{"compound": "Ir1 Si1", "space_group": "#62", "system": "N at an interstitial site, p(NH3) = p(H2) = 1 bar, assuming no compound formation", "method": "DFT-r2SCAN", "remark": "not checked against measurements", "log10 of the equilibrium concentration of dissolved N in atoms per host atom at 100 °C": -32.2, "log10 of the equilibrium concentration of dissolved N in atoms per host atom at 400 °C": -17.5, "log10 of the equilibrium concentration of dissolved N in atoms per host atom at 800 °C": -10.5}
{"compound": "Al2 Pt1", "space_group": "#225", "system": "N at an interstitial site, at 1 bar N2, assuming no compound formation", "method": "PBEsol on rescaled r²SCAN geometries", "remark": "not checked against measurements; a lower, broken-up form of the interstitial isn't counted", "log10 of the equilibrium concentration of dissolved N in atoms per host atom at 100 °C": -19.2, "log10 of the equilibrium concentration of dissolved N in atoms per host atom at 400 °C": -12.4, "log10 of the equilibrium concentration of dissolved N in atoms per host atom at 800 °C": -9.2}
{"compound": "Ir", "space_group": "Fm-3m", "system": "interstitial N, under 1 bar each of NH3 and H2, if no compound forms", "method": "RPBE on rescaled r²SCAN geometries", "remark": "the same calculation in r2SCAN missed its lab check on heats of solution", "log10 of the equilibrium concentration of dissolved N in atoms per host atom at 100 °C": -48.4, "log10 of the equilibrium concentration of dissolved N in atoms per host atom at 400 °C": -26.3, "log10 of the equilibrium concentration of dissolved N in atoms per host atom at 800 °C": -15.9}
{"compound": "Al3 Ru2", "space_group": "#139", "system": "N at an interstitial site, p(NH3) = p(H2) = 1 bar, assuming no compound formation", "method": "PBEsol on rescaled r²SCAN geometries", "remark": "not checked against measurements", "log10 of the equilibrium concentration of dissolved N in atoms per host atom at 100 °C": -14.9, "log10 of the equilibrium concentration of dissolved N in atoms per host atom at 400 °C": -7.9, "log10 of the equilibrium concentration of dissolved N in atoms per host atom at 800 °C": -4.5}
{"compound": "Fe", "space_group": "Im-3m", "system": "interstitial N, ferromagnetic, under 1 bar each of NH3 and H2, if no compound forms", "method": "r²SCAN on rescaled RPBE geometries", "remark": "the same calculation in RPBE missed its lab check on heats of solution; this functional tends to overestimate metals' moments; beyond the dilute limit, so only a formal value", "log10 of the equilibrium concentration of dissolved N in atoms per host atom at 400 °C": -0.8, "log10 of the equilibrium concentration of dissolved N in atoms per host atom at 800 °C": 0.4}
{"compound": "Rh", "space_group": "#225", "system": "N–vacancy complex, equilibrated vacancies, P_NH3 = P_H2 = 1 bar, provided no compound phase forms", "method": "PBEsol on rescaled r²SCAN geometries", "remark": "not checked against measurements", "log10 of the equilibrium concentration of dissolved N in atoms per host atom at 100 °C": -46.8, "log10 of the equilibrium concentration of dissolved N in atoms per host atom at 400 °C": -25.0, "log10 of the equilibrium concentration of dissolved N in atoms per host atom at 800 °C": -14.7}
{"compound": "Hf", "space_group": "#194", "system": "N–vacancy complex, equilibrated vacancies, P_NH3 = P_H2 = 1 bar, provided no compound phase forms", "method": "DFT-r2SCAN", "remark": "not checked against measurements; a site further from the vacancy may bind it more; beyond the dilute limit, so only a formal value", "log10 of the equilibrium concentration of dissolved N in atoms per host atom at 100 °C": 10.2, "log10 of the equilibrium concentration of dissolved N in atoms per host atom at 400 °C": 6.6, "log10 of the equilibrium concentration of dissolved N in atoms per host atom at 800 °C": 5.2}
{"compound": "Al1 Rh1", "space_group": "#221", "system": "N at an interstitial site, at 1 bar N2, assuming no compound formation", "method": "RPBE on rescaled r²SCAN geometries", "remark": "not checked against measurements", "log10 of the equilibrium concentration of dissolved N in atoms per host atom at 100 °C": -45.4, "log10 of the equilibrium concentration of dissolved N in atoms per host atom at 400 °C": -26.9, "log10 of the equilibrium concentration of dissolved N in atoms per host atom at 800 °C": -18.3}
{"compound": "Al2 Cu1", "space_group": "#140", "system": "N at an interstitial site, p(NH3) = p(H2) = 1 bar, assuming no compound formation", "method": "DFT-r2SCAN", "remark": "not checked against measurements; beyond the dilute limit, so only a formal value", "log10 of the equilibrium concentration of dissolved N in atoms per host atom at 100 °C": 11.4, "log10 of the equilibrium concentration of dissolved N in atoms per host atom at 400 °C": 6.6, "log10 of the equilibrium concentration of dissolved N in atoms per host atom at 800 °C": 4.6}
{"compound": "W", "space_group": "Im-3m", "system": "N trapped at a vacancy, vacancies in equilibrium, under 1 bar of N2, if no compound forms", "method": "PBEsol on rescaled r²SCAN geometries", "remark": "not checked against measurements", "log10 of the equilibrium concentration of dissolved N in atoms per host atom at 100 °C": -30.8, "log10 of the equilibrium concentration of dissolved N in atoms per host atom at 400 °C": -18.7, "log10 of the equilibrium concentration of dissolved N in atoms per host atom at 800 °C": -13.1}
{"compound": "NiAl", "space_group": "Pm-3m", "system": "interstitial N, under 1 bar each of NH3 and H2, if no compound forms", "method": "r²SCAN+rVV10 on rescaled r²SCAN geometries", "remark": "not checked against measurements", "log10 of the equilibrium concentration of dissolved N in atoms per host atom at 100 °C": -26.5, "log10 of the equilibrium concentration of dissolved N in atoms per host atom at 400 °C": -14.0, "log10 of the equilibrium concentration of dissolved N in atoms per host atom at 800 °C": -7.9}
{"compound": "Co", "space_group": "#194", "system": "N at an interstitial site, FM order, NH3/H2 atmosphere with 1 bar of each gas, with compound formation suppressed", "method": "PBEsol on rescaled RPBE geometries", "remark": "the same calculation in RPBE missed its lab check on heats of solution", "log10 of the equilibrium concentration of dissolved N in atoms per host atom at 100 °C": -12.6, "log10 of the equilibrium concentration of dissolved N in atoms per host atom at 400 °C": -6.4, "log10 of the equilibrium concentration of dissolved N in atoms per host atom at 800 °C": -3.4}